Within PBE+U, Ag$_6$TiCr$_2$F$_{18}$ (#164) is found to have a cell parameter a of 9.912 Å and a cell length c of 4.760 Å.
Within LDA, In$_2$GaSb$_3$ (#119) is found to have a cell parameter a of 4.449 Å, a cell length c of 18.94 Å, a ρ of 5.887 g/cc and an average nearest-neighbor distance ⟨d$_{NN}$⟩ of 2.709 Å.